{"compound": "Ca5Mg4Y", "space_group": "P4/mmm", "system": "(101) surface, 3.8 Å film", "method": "r2SCAN", "density of electronic states g(E) within roughly 0.2 eV on either side of the Fermi level [states/eV per atom]": 1.024}